DFT results

| Formula | Case | Theory | Result |
|---|---|---|---|
| gas-phase reaction GeCl3(acac) → GeCl3 + acac | acac: acetylacetonato | PBE0-D3(BJ) | smallest Ge-O interatomic distance to the leaving ligand in the reactant 1.850 Å; maximum Ge-O distance to the leaving ligand in the reactant 2.009 Å; total Wiberg-Mayer bond order to the leaving ligand 0.97; total Bader charge of the departing ligand in the reactant complex -0.58 e; vertical electronic dissociation energy (unrelaxed fragments) 375 kJ/mol |
| gas-phase reaction GeCl3(OAc) → GeCl3 + OAc | - | PBE0-D3(BJ) | smallest Ge-O interatomic distance to the leaving ligand in the reactant 1.789 Å; maximum Ge-O distance to the leaving ligand in the reactant 2.784 Å; total Wiberg-Mayer bond order to the leaving ligand 0.73; relaxed stretching force constant of the bond being broken 312 N/m; total Bader charge of the departing ligand in the reactant complex -0.62 e; vertical electronic dissociation energy (unrelaxed fragments) 373 kJ/mol |